compound  symmetry  system  method  remark  result
monoclinic HfO2  P21/c  Zr on Hf's site next to interstitial N, charge +2, spin 1/2, about C1 symmetry, nucleus: O with 1 N at 1.35 Å and 3 Hf at 2.21 to 2.43 Å, 1.35 Å from the atom with the most spin  r2SCAN on HSE06 geometries  in a test radical the isotropic part was over 25% off the all-electron value  ¹⁷O isotropic hyperfine coupling constant -25.6 MHz; ¹⁷O anisotropic hfi parameter (A∥ − a)/2 -26.0 MHz
corundum (alumina)  -  Ni(Al) defect, charge -2, spin 1/2, about C1 symmetry, nucleus: O with 3 Al at 1.77 to 1.87 Å and 1 Ni at 2.00 Å, 2.0 Å from the atom with the most spin  DD-PBE0 on HSE06 geometries  -  ¹⁷O isotropic hyperfine coupling constant -6.07 MHz; ¹⁷O anisotropic hfi parameter (A∥ − a)/2 -2.05 MHz; ¹⁷O NQCC 2.22 MHz; Voronoi spin population of the atom 0.003 electrons
monoclinic zirconia  P21/c, monoclinic  Ni(Zr) defect, charge -2, spin 1, about C1 symmetry, nucleus: O with 2 Zr at 2.01 to 2.09 Å and 1 Ni at 2.11 Å, 2.11 Å from the atom with the most spin  HSE  -  ¹⁷O isotropic hyperfine coupling constant -19.6 MHz; ¹⁷O anisotropic hfi parameter (A∥ − a)/2 -3.50 MHz; ¹⁷O NQCC -1.76 MHz; EFG asymmetry parameter η 0.29; Voronoi spin population of the atom 0.033 electrons; s-orbital spin population in the atom's PAW sphere 0.005 electrons
HfZrO4  Pc  La on Hf's site next to interstitial H, polar orthorhombic phase, Hf and Zr in alternate (001) planes, charge +1, spin 1/2, about C1 symmetry, nucleus: O with 1 O at 2.07 Å, 2 Hf at 2.20 to 2.25 Å and 2 Zr at 2.20 to 2.35 Å, 2.07 Å from the atom with the most spin  PBEsol on HSE06 geometries  a lower, rearranged state exists  ¹⁷O isotropic hyperfine coupling constant -47.7 MHz; ¹⁷O anisotropic hfi parameter (A∥ − a)/2 -56.9 MHz; ¹⁷O NQCC -5.24 MHz; Voronoi spin population of the atom 0.359 electrons